First-principles data

Crystal	Space group	Method	Remark	Result
Ga₂SiTe₅	Cmc2₁, no. 36	r²SCAN+rVV10	-	formation energy -0.25 eV per atom
In₂Sr	P6₃/mmc, no. 194	derived from r²SCAN and from the RPA on formation and cohesion (on r²SCAN's orbitals)	-	unsigned error in the DFT E_form relative to RPA 0.11 eV per atom
ScSnSbS5	P21/m	r²SCAN+rVV10	-	ρ 3.95 g/cm^3; formation energy with respect to competing phases 17 meV/atom; atomisation energy per atom 4.20 eV per atom
Ga4Ge3	C2/m	DFT (r2SCAN)	-	average volume per atom 21.0 Å³/atom
BiIn₄Sb₃	P2/m, no. 10	r²SCAN+rVV10	-	modulus of rigidity 17 GPa; Young's modulus (Y) 41 GPa
Co₄Nb₅Ge	R3m, no. 160	DFT (r2SCAN)	-	average volume per atom 14.8 Å³/atom
Y₂Sr₃Si₃	P4/mbm, no. 127	DFT (r2SCAN)	the magnetic order is undecided	largest site-resolved magnetic moment 0.10 μ_B; magnetization 0.05 T; modulus of the electron spin polarization P(EF) 19 %
Bi₂Ta₂O	I4/mmm, no. 139	r²SCAN+rVV10	-	formation energy -0.72 eV per atom